Simulation summary

Crystal	Method	Remark	DC dielectric constant
amorphous silicon boron phosphorus oxide (B/(Si+B+P) = 0.44, P/(Si+B+P) = 0.06)	r2SCAN meta-GGA	a learned potential made the glass	3.65